Formula  Symmetry  Method  Remark  Electron effective mass [electron masses]
O4SiTi  I41/a  revTPSS  doubtful  3.25